Computed values

Formula & Space group & System & Theory & Remark & Result \\
\hline
wurtzite GaN & P63mc & K on Ga's site, charge +1, spin 3/2, about Cs symmetry, nucleus: Ga with 4 N at 1.92 to 1.94 Å, 1.94 Å from the atom with the most spin, mean of 4 alike & PBEsol on HSE06 geometries & a state with opposed spins is lower; the ground state is unsure & ⁶⁹Ga quadrupole coupling constant 11.6 MHz; Voronoi atomic spin population ρ -0.003 electrons \\
beta-gallium sesquioxide & - & Li atom occupying a Ga lattice site, charge +1, spin 3/2, on the Ga site with 4 O at a mean 1.84 Å, about Cs symmetry, nucleus: Ga with 6 O at 1.93 to 2.06 Å, 4.39 Å from the atom with the most spin, mean of 2 alike & DD-PBE0 on HSE06 geometries & the ground state is unsure; the sign means little, as η is near 1 & ⁶⁹Ga quadrupole coupling constant 10.6 MHz \\